In2GaAl2As5 [Cm], (010) surface, 6.3 Å film / DFT-PBE / electron affinity 4.66 eV
Al$_{2}$AsSb (11$\bar{2}$0) [R3m, #160], 8.5 Å thick film / DFT-PBE / electron affinity 4.14 eV
Al$_{2}$Ga$_{3}$P$_{3}$As$_{2}$ (11$\bar{2}$0) [R3m, #160], 7.8 Å thick film / DFT (LDA) / electron affinity 4.46 eV
α-Ga$_{2}$O$_{3}$ (0001), 9.0 Å thick film / HSE06@PBE / electron affinity 3.62 eV [expt.: Ga2O3 (β): electron affinity 4 eV (bulk)]
InAlPAs [R3m], (11-20) surface, 6.1 Å film / DFT-PBEsol / electron affinity 4.87 eV
hexagonal LiO [P63/mmc], (11-20) surface, 6.3 Å film / HSE06@PBE / electron affinity 1.30 eV
SnPb$_{4}$Se$_{5}$ (100) [I4/mmm, #139], 4.3 Å thick film / DFT-PBEsol / electron affinity 3.37 eV
alpha-quartz SiO2 [P3221], (0001) surface, 5.5 Å film / DFT-PBE / electron affinity 4.71 eV [expt.: SiO2 (phase not stated): electron affinity 0.9 eV]
LiNbO3, (0001) film, about 9 Å thick, with H for the outermost Li / DFT (LDA) / electron affinity 4.79 eV
In$_{2}$TeSe [R3m, #160], nanosheet, layer count 1 / PBE+D4 (remark: doubtful) / electron affinity 4.13 eV
AsPTe$_{3}$ [C2/m, #12], nanosheet, layer count 1 / r2SCAN+D3(BJ) / electron affinity 4.07 eV
t-ZrO$_{2}$ (100), 7.2 Å thick film / DFT-PBEsol (remark: doubtful: the cells may differ in a second way, such as a distortion that only some of them made, so their differences needn't come from the stated change) / electron affinity 2.46 eV [expt.: ZrO2 (phase not stated): electron affinity 2.5 eV]
BP [P6$_{3}$/mmc, #194], nanosheet, 2 layers thick / DFT-r2SCAN / electron affinity 4.74 eV
CsCl-type CsAu [Pm-3m], (110) surface, 12.4 Å film / DFT-PBE / electron affinity 2.31 eV [expt.: CsAu (Pm-3m): electron affinity 1.5 eV]
Al$_{3}$In$_{2}$Sb$_{5}$ (11$\bar{2}$0) [R3m, #160], 4.5 Å thick film / DFT (LDA) / electron affinity 3.91 eV
B3 AlP (110), 9.7 Å thick film / DFT-PBEsol / electron affinity 4.81 eV